The (110) surface of LuNbO4 [C2/m] (11.3 Å film) was studied in r2SCAN, where its surface energy equals 0.70 J/m^2.

InAlNSb(11-20) surface [P3m1, no. 156] (5.8 Å thin film) was studied in TM (remark: doubtful: it includes the strain energy of another functional's geometry), where its surface energy equals 0.50 J/m^2.